compound & symmetry & case & experiment & theory & remark & result \\
\hline
orthorhombic ordered SrS0.25Se0.75 & #65 & - & - & PET-OMat-S (machine-learned potential) & - & formation energy per atom -2.08 eV atom⁻¹ \\
rhombohedral AgGaTe2 & #160 & - & AgGaTe2 (I-42d): formation enthalpy = -119.6 kJ/mol (298 K, EMF) & DFT-PBEsol & - & formation energy per atom -0.14 eV atom⁻¹ \\
GaAlN2 & R3m & - & - & DFT-PBEsol & - & hole effective mass m_h* harmonically averaged over directions 0.554 m_e; VRH shear modulus G 112.3 GPa; Hill Young's modulus E_H 282.6 GPa; elastic stiffness c11 381.9 GPa; elastic stiffness c12 119.2 GPa \\
A15 Mo3Ir & - & +2% [111] uniaxial strain & - & DFT-HSE06 & - & lowest zone-center optical phonon frequency (negative if imaginary) 67.47 cm^-1 \\
B2NP & Pmn21 & - & - & DFT-r2SCAN & - & effective mass of electrons 0.61 m_e \\
tetragonal KLiO & #129 & - & - & DFT-HSE06 & - & theoretical minimum vertical band gap 4.923 eV \\
orthorhombic Ba3Y & #65 & - & - & DFT (LDA) & - & formation energy per atom 0.15 eV atom⁻¹ \\
tetragonal NbZn6Sn & #123 & - & - & DFT-PBEsol & - & electronic density of states near the Fermi level (within about 0.2 eV) 0.390 states/eV per atom; elastic stiffness c11 161.1 GPa; elastic stiffness c12 69.12 GPa; elastic stiffness c13 58.08 GPa; elastic stiffness c33 127.3 GPa; elastic stiffness c44 -4.51 GPa \\
monoclinic HfMnFe6Al4 & #12 & - & - & DFT-PBEsol & doubtful & magnetic moment 0.34 μB/atom \\
tetragonal ordered RuAl0.5Ga0.5 & #123 & - & - & RPA@r2SCAN & - & formation energy per atom -0.48 eV atom⁻¹ \\
ZrZn5Ga & P4/mmm & - & - & DFT-HSE06 & - & electronic density of states near the Fermi level (within about 0.2 eV) 0.454 states/eV per atom \\
monoclinic CsRbGa2S4 & #5 & - & - & DFT-r2SCAN & - & static relative permittivity 8.7 \\